rupture of the Sn–N linkage of Sn(OH)3-NHSn(OH)3, a molecular model of the oxidised tin nitride surface, by the F⁻ anion in aqueous medium, 1 M etchant, 3 more waters treated explicitly, bond from the metal to the incoming group forms first by ωB97M-V/C-PCM//B3LYP-D4 (remark: this method missed its lab check; includes the metal's uptake of water; the metal may hold too few waters; forms with a further bridge, which can be much lower, were left out) => ΔG(separated reactants → reactant complex) at 25 °C -104.4 kJ mol⁻¹, Gibbs energy of activation Δ‡G for TS1 measured from the isolated reactants (formation of the Sn-F bond, 25 °C) -90.2 kJ mol⁻¹, relative free energy of the pre-cleavage intermediate carrying a new non-aqua ligand on the metal (25 °C, sum of isolated reactants set to zero) -143.8 kJ mol⁻¹, Gibbs free energy of TS2 (Sn–N bond cleavage) relative to the separated reactants at 25 °C -75.5 kJ mol⁻¹, ΔG of the product complex vs. separated reactants (25 °C) -139.6 kJ mol⁻¹
amorphous Al2O3 surface bearing 7.2 OH groups per nm², N,N-dimethylaniline adsorbed, 1.11 nm² supercell by ωB97M-V//r2SCAN+rVV10 (remark: not checked against measurements; one patch of a glass that a learned potential made; the slab has a lower form) => adsorption energy of the intact molecule, negative when bound -1.58 eV
single Mn atom on free-standing monolayer 1H-WS2 with a V_WS3 vacancy complex (one W and three neighbouring S, cut from the upper face) by RPBE on r2SCAN+rVV10 geometries (remark: the same calculation in r2SCAN+rVV10 missed its lab check) => binding energy at the global-minimum site with respect to the free atom, positive if bound 4.35 eV, ΔE at the most stable site, relative to an adatom on the defect-free sheet -4.40 eV
ZnInGaO4 (indium gallium zinc oxide) [R3m], La_In, Δμ_i = 0 for all elements, relative to the elemental phases by r2SCAN with HSE06 band edges (remark: not checked against measurements) => E_form (E_F at midgap) -3.60 eV, favoured charge state with the Fermi energy at the middle of the band gap 0.00 e
fcc iridium(111) electrodes sandwiching roughly 10 Å of melt-quenched Ti2ON, lowest-E of 3 small samples, bottom → top, close-packed rows ∥, leads aligned by r2SCAN (remark: a learned potential made the glass) => average Bader charge per Ti atom in the interlayer 1.75 e, average Bader charge per N atom in the interlayer -1.63 e, average Bader charge per O atom in the interlayer -1.31 e
nitrogen substituting for oxygen in amorphous indium gallium zinc oxide (In:Ga:Zn = 2:1:3), O site, original bond lengths 1.78 Å (Ga), 1.88 Å (Zn), 1.97 Å (Zn), Fermi energy at the CBM, relative to ½N2 and ½O2 by r2SCAN (remark: a learned potential made the glass; not checked against measurements, and a related check on crystals missed; one site in one model) => defect formation energy, q = +1 4.68 eV, defect formation energy, q = -1 4.40 eV
C (carbon) [Fd-3m], N diffusing interstitially, path: the lowest for long-range travel, charge 0 by HSE06 (remark: the same calculation in r2SCAN missed its lab check) => migration volume (positive if pressure raises the barrier) 0.0 Å³, minimum ∂E_m/∂ε_biax over orientations, (001) plane, tensile strain positive -103 meV/%, highest slope of migration energy vs. tensile biaxial strain in the (001) plane among hop orientations 164 meV/%, min. dE_m/dε over orientations (uniaxial stress ∥ [110], tensile ε > 0) -188 meV/%, maximum strain derivative of the migration barrier over orientations, uniaxial stress along [110] (tensile strain positive) 186 meV/%
silicon nitride wet-etch step in which aqueous H3O⁺ breaks the Si-N bond of the model cluster Si(NH2)2F-NHSiH3 by acid hydrolysis, 1 further explicit water, etchant at 1 mol/L, an alternative to the lowest path found, associative path by LC-ωPBE-D3(BJ)/SMD//B3LYP-D4 (remark: this method missed its lab check; with so few waters the separated reactants lie too high, so the etchant seems too reactive; ωB97M-V's Si-N barriers are far below those from measured etch rates) => effective activation Gibbs energy at 25 °C (maximum rise above the lowest preceding minimum, reactants included) 78.8 kJ mol⁻¹
AlN (wurtzite), Er content 25% of cation sites, unstressed, disorder represented by a single Al36Er12N48 quasirandom cell by r2SCAN => basal-plane static dielectric constant at fixed strain 9.42, clamped static relative permittivity along the c axis 11.97
unsupported (010) nanosheet comprising 6 cationic layers of orthorhombic Pca21-ZrO2, polar axis along c, 1 HF adsorbed on each surface per 27 Å² cell by r2SCAN+rVV10 (remark: not checked against measurements; sensitive to the arrangement of H; the k-mesh can miss a band edge) => average bulk-based EA of the two surfaces 3.81 eV
Al0.67Sc0.33N (wurtzite), In content 2.08% of cation sites, unstressed, one Al31Sc16InN48 SQS, uniform polarity inversion across the flat-layer hexagonal state by PBEsol (remark: the same calculation in r2SCAN+rVV10 missed its lab check; real films switch at far lower fields) => intrinsic coercive field from max. dE/dP along the path, forward switching 9.2 MV/cm, intrinsic coercive field from the maximum slope of the switching path, backward 9.1 MV/cm
SnS-type SnSe monolayer, relaxed from an initially polar configuration at a biaxial strain of -1% by r2SCAN+rVV10 (remark: not checked against measurements) => valence band maximum relative to the vacuum above (at 0.78 of the way from Γ to X) -4.536 eV, CBM at 0.80 of Γ→Y vs. vacuum (top surface) -3.269 eV